Calculated properties

LiBPbO4 (I-4) by SevenNet-l3i5+D3(BJ) (machine-learned potential) → VRH shear modulus G 30.05 GPa, VRH-averaged elastic modulus E 78.97 GPa, elastic constant C11 120.1 GPa, elastic constant C12 49.46 GPa, elastic constant C13 55.93 GPa, elastic constant C33 82.30 GPa